Q: What does LAK with a full core hole on r2SCAN geometries give for an O atom (neighbours Zn at 1.96 Å (which has 4 O), In at 2.11 Å (5 O), In at 2.13 Å (5 O), Zn at 2.32 Å (4 O)) in amorphous InGaZnO4 of low density (4.75 g/cm³) (defect-free, quenched sample 3, 1 eV broadening, energy scale calibrated to ZnO's measured peak) (remark: such values missed their lab check; a learned potential made the glass)?
A: The oxygen K-edge XAS onset (0.25 Mb cross-section threshold) is 531.56 eV, the centroid energy of the O K-edge absorption spectrum between 528 and 548 eV is 538.17 eV, the O K-edge XAS peak position (1st of 3 peaks) is 535.3 eV, the energy of the 2nd of 3 peaks in the O K-edge XANES is 539.6 eV and the O K-edge absorption peak energy (3rd of 3 peaks) is 545.1 eV.

Task: estimate the LAK with a full core hole on r2SCAN geometries result for an O atom (neighbours Zn at 1.95 Å (which has 4 O), Ga at 1.99 Å (5 O), In at 2.10 Å (5 O)) in amorphous In-Ga-Zn-O (In:Ga:Zn = 4:2:3) (defect-free, quenched sample 2, 1 eV broadening, energy scale calibrated to ZnO's measured peak) (remark: such values missed their lab check; a learned potential made the glass).
Answer: oxygen K-edge XAS onset (0.25 Mb cross-section threshold) 531.10 eV, centroid energy of the O K-edge absorption spectrum between 528 and 548 eV 538.25 eV, O K-edge XAS peak position (1st of 4 peaks) 536.5 eV, energy of the 2nd of 4 peaks in the O K-edge XANES 538.9 eV, O K-edge absorption peak energy (3rd of 4 peaks) 543.2 eV and O K-edge XAS peak position (4th of 4 peaks) 546.7 eV

Q: What does r2SCAN with a full core hole give for an O atom (of a hydroxyl; neighbours Ga at 2.04 Å (which has 5 O), Ga at 2.07 Å (5 O), Zn at 2.13 Å (5 O); H at 0.974 Å; 0.97 Å from the defect) at interstitial H (charge +1; as a hydroxyl; nearest metals Ga at 2.3 Å, Zn at 2.4 Å, Ga at 2.5 Å, Ga at 2.9 Å and In at 3.3 Å) in amorphous In-Ga-Zn-O (In:Ga:Zn = 2:1:2) (1 eV broadening, energy scale calibrated to ZnO's measured peak) (remark: such values missed their lab check; a learned potential made the glass; includes a lasting rearrangement of the glass)?
A: The oxygen K-edge XAS onset (0.25 Mb cross-section threshold) is 534.15 eV, the centroid energy of the O K-edge absorption spectrum between 528 and 548 eV is 539.61 eV, the O K-edge XAS peak position (1st of 3 peaks) is 536.3 eV, the energy of the 2nd of 3 peaks in the O K-edge XANES is 540.4 eV and the O K-edge absorption peak energy (3rd of 3 peaks) is 544.3 eV.

Task: estimate the r2SCAN with half a core hole result for an O atom (neighbours Zn at 1.99 Å (which has 4 O), In at 2.07 Å (5 O), In at 2.09 Å (5 O)) in amorphous In-Ga-Zn-O (In:Ga:Zn = 3:1:1) (defect-free, quenched sample 2, 1 eV broadening, energy scale calibrated to ZnO's measured peak) (remark: such values missed their lab check; a learned potential made the glass).
Answer: oxygen K-edge XAS onset (0.25 Mb cross-section threshold) 530.66 eV, centroid energy of the O K-edge absorption spectrum between 528 and 548 eV 538.64 eV, O K-edge XAS peak position (1st of 3 peaks) 533.5 eV, energy of the 2nd of 3 peaks in the O K-edge XANES 539.0 eV and O K-edge absorption peak energy (3rd of 3 peaks) 543.4 eV

Task: estimate the r2SCAN with a full core hole result for an O atom (neighbours In at 2.06 Å (which has 6 O), In at 2.07 Å (6 O), In at 2.10 Å (5 O)) in amorphous In-Ga-Zn-O (In:Ga:Zn = 5:1:3) (defect-free, quenched sample 4, 1 eV broadening, energy scale calibrated to ZnO's measured peak) (remark: such values missed their lab check; a learned potential made the glass).
Answer: oxygen K-edge XAS onset (0.25 Mb cross-section threshold) 531.55 eV, centroid energy of the O K-edge absorption spectrum between 528 and 548 eV 538.34 eV, O K-edge XAS peak position (1st of 3 peaks) 533.3 eV, energy of the 2nd of 3 peaks in the O K-edge XANES 538.0 eV and O K-edge absorption peak energy (3rd of 3 peaks) 547.2 eV